Computed values

In2Sn7 (space group P-31m), under biaxial strain of +1% in the (0001) plane, other dimensions fixed by DFT-PBEsol (remark: doubtful) => energy relative to the unstrained structure 2.327 meV atom⁻¹
AgCu4Ir (space group P3m1), +3% [11-20] uniaxial strain, lateral dimensions fixed by SevenNet-l3i5 (machine-learned potential) => energy relative to the unstrained structure 8.755 meV atom⁻¹, uniaxial normal stress (compression negative) 6.544 GPa
Mg7MnO8 (space group P4/mmm), uniaxial [110] strain of -1% by rigid-ion Morse (force field) => energy relative to the unstrained structure 0.761 meV atom⁻¹, uniaxial normal stress (compression negative) -2.524 GPa
NiPtSi2Ti2 (space group R3m), uniaxial [11-20] strain of +1.2% by LAK => energy relative to the unstrained structure 1.663 meV atom⁻¹, uniaxial normal stress (compression negative) 2.636 GPa
HfO5SeZr (space group Pm), -1.5% [010] uniaxial strain, lateral dimensions fixed by r2SCAN+D3(BJ) => energy relative to the unstrained structure 3.283 meV atom⁻¹, uniaxial normal stress (compression negative) -4.970 GPa
N-diniobium pentoxide, -2.4% (001) biaxial strain by DFT-r2SCAN (remark: doubtful: the cell isn't fully relaxed) => energy relative to the unstrained structure 20.25 meV atom⁻¹, half-trace of the in-plane stress tensor (compression negative) -9.538 GPa
CSi7Sn4 (space group Pm), +1% (010) biaxial strain by PET-OMAD-S (machine-learned potential) => energy relative to the unstrained structure 1.822 meV atom⁻¹, half-trace of the in-plane stress tensor (compression negative) 1.321 GPa
AlB2 (aluminium diboride) (space group P6/mmm), uniaxial [11-20] strain of +2% by SevenNet-0 (machine-learned potential) => energy relative to the unstrained structure 3.279 meV atom⁻¹, uniaxial normal stress (compression negative) 6.272 GPa
Bi2PbSe2Te2 (space group P2/m), uniaxial [100] strain of +1.5% by rev-vdW-DF2 => energy relative to the unstrained structure 1.005 meV atom⁻¹, uniaxial normal stress (compression negative) 0.683 GPa
C2N3Ti8 (space group C2/m), +0.75% (001) biaxial strain by PET-OMat-S (machine-learned potential) => energy relative to the unstrained structure 1.470 meV atom⁻¹, half-trace of the in-plane stress tensor (compression negative) 2.531 GPa
Co3NiPd2Pt2 (space group I-4m2), +0.75% (100) biaxial strain by DFT-r2SCAN (remark: doubtful) => energy relative to the unstrained structure 1.080 meV atom⁻¹
caesium silver bismuth bromide double perovskite, +1% (111) biaxial strain by CHGNet 0.3.0 (machine-learned potential) => energy relative to the unstrained structure 0.321 meV atom⁻¹, half-trace of the in-plane stress tensor (compression negative) 0.138 GPa